Task: estimate the ωB97M-V//ωB97X-D3(BJ) result for the gas-phase dissociation NiF(dmap)⁺ → NiF⁺ + dmap (dmap: 1-dimethylamino-2-propoxo) (remark: not checked against measurements).
Answer: fragmentation energy at 0 K 5.30 eV

Q: What does ωB97M-V//ωB97X-D3(BJ) give for the dissociation of gaseous IrF2⁺ into IrF and F⁺ (remark: not checked against measurements)?
A: The fragmentation energy at 0 K is 11.64 eV.

Task: estimate the ωB97M-V//ωB97X-D3(BJ) result for the gas-phase dissociation GeMe2F2⁺ → GeMeF2 + CH3⁺ (remark: not checked against measurements).
Answer: fragmentation energy at 0 K 2.69 eV

Q: What does ωB97M-V//ωB97X-D3(BJ) give for the gas-phase dissociation AsHI⁻ → AsI⁻ + H (remark: not checked against measurements)?
A: The fragmentation energy at 0 K is 2.95 eV.